DFT results

Formula & Symmetry & System & Theory & Result \\
\hline
Ti2MoNi & Fm-3m & on the lattice of Ti2MoAl & optB88-vdW+SOC & density of states within about 0.2 eV of the Fermi energy 0.626 states/eV per atom; largest single-site spin moment (m$_{max}$) 0.000 μB \\
Ni$_{2}$PdGe$_{4}$ & R$\bar{3}$m, #166 & - & GAM & density of states within about 0.2 eV of the Fermi energy 0.352 states/eV per atom \\